Calculated properties

Ta₂VFe(110) surface (space group Fm3̄m, cubic), thickness t = 6.5 Å by DFT (PBEsol) => calculated band gap Eg 0.00 eV
RuRh₂(001) surface (space group I4/mmm, tetragonal), thickness t = 22.7 Å by HSE06 hybrid DFT => calculated band gap Eg 0.00 eV